Calculated properties

compound	symmetry	case	theory	remark	result	experiment
Zn4Se3Te	#8	-	PBEsol+D3	-	transverse speed of sound in a polycrystal 1.991 km/s; elastic Debye temperature 234.3 K	-
Pt2PdZrSc2	#15	+2% biaxial strain in the (001) plane, other dimensions held	SevenNet-0 (machine-learned potential)	without LO-TO splitting	top optical phonon 179 cm⁻¹	-
Zn3HgTe4	#38	-	DFT-r2SCAN	-	calculated band gap 0.9 eV	-
ZnAgZr	#187	-	DFT (LDA)	-	mean Fermi velocity 4.150 10⁵ m/s	-
ZrNb2Te6	P-31m	-	rVV10	-	volume 29 Å³ per atom	-
chalcopyrite zinc germanium dinitride	-	-	GW (G0W0@r²SCAN)	-	calculated smallest direct gap 3.039 eV	ZnGeN2 (Pna21): band gap 3.4 eV (photoluminescence)
Bi2Mg2RbCs	#99	-	DFT-HSE06	-	calculated smallest direct gap 0.969 eV; hole mass (harmonic mean over directions) 0.404 m_e	-
HgCd2Mg2Te5	#44	+1.6% biaxial strain in the (100) plane, other dimensions held	ωB97X	doubtful: the k-mesh, or the interpolation on it, may be too coarse	calculated band gap 6.1 eV	-
CuPt5	#123	on the lattice of Au5Cu	DFT-PBEsol	-	resistivity from phonons at 300 K (in the basal plane) 20.56 μΩ cm; resistivity from phonons at 300 K (along c) 27.61 μΩ cm; electron-phonon coupling constant λ 0.532; electrons' mean free path at 300 K 4.414 nm	-
orthorhombic palladium monosilicide	-	-1.2% uniaxial strain along [001]	DFT-r2SCAN	-	density of states within about 0.2 eV of the Fermi level 0.264 states/eV per atom; energy relative to the unstrained cell 0.882 meV/atom; uniaxial stress, positive in tension -1.549 GPa	-
Ag2K6IBr3	#5	-	DFT-HSE06	-	lowest optical phonon at the zone centre (negative if imaginary) 32.05 cm⁻¹	-
Co2N (dicobalt nitride)	#58	-	DFT (LDA)	without LO-TO splitting	top optical phonon 669 cm⁻¹	-